First-principles data

[HSE06 at r2SCAN's lattice] GaAs (gallium arsenide), H_{i}–Sn_{Ga}, charge state 0, C_3v symmetry: length of the H–Sn bond at the defect center in a supercell of 64 lattice sites with single-k-point sampling = 1.823 Å